Formula; Symmetry; System; Functional; Result
HfZrAsP; P63mc; Ti substituting for Zr, 1 in 8; DFT-HSE06; density of states within about 0.4 eV of the Fermi level 0.220 states/eV per atom
SmTlS₂; R3̄m, no. 166; neutral Tl_{Sm}, 28-atom cell; DFT-PBEsol; "density of states within about 0.4 eV of the Fermi level 1.557 states/eV per atom; spin polarisation near the Fermi level 91.57 %; net spin moment of the cell 30.24 μB; largest spin moment on one atom 5.257 μB"
ordered Ti₂Mo₀.₅W₀.₅Cr₃; I4/mmm, no. 139; -; rev-vdW-DF2; density of states within about 0.4 eV of the Fermi level 1.352 states/eV per atom
Pt₃NiAl₅; P3m1, no. 156; Pb_{Al} (site 4 of 5), 1 in 20; MS-PBEl; density of states within about 0.4 eV of the Fermi level 0.519 states/eV per atom